Calculations on MgCu2SiTe4 in I-42m with PET-OMat-S+D3(BJ) (machine-learned potential) yield a mean atomic volume of 27.1 Å³ per atom.